Simulation summary

With transition-state theory on r²SCAN+rVV10, we obtain for the reaction O-H* + Ir(MeCp)(chd) → O-Ir(chd)* + MeCpH (Ir(MeCp)(chd) = (1,3-cyclohexadiene)(methylcyclopentadienyl)iridium) at a full inhibitor layer of (dimethylamino)trimethylsilane (bound by SiMe3(NMe2) + H* → SiC3H9* + C2H7N; 0.7 per nm²) on methylated amorphous SiO2 as a model for SiOCH, with 2.8 Si–CH3 nm⁻² and 1.4 OH nm⁻² (1.45 nm² periodic slab, gas held at 10 Pa) (remark: not checked against measurements; one patch of a glass that a learned potential made; the slab may have a lower form; with estimated vibrations) a log10 of the desorption rate constant of the gaseous product in s⁻¹ at 250 °C of 7.4 and a lg of the reactive collision probability at the surface at 250 °C of -17.0.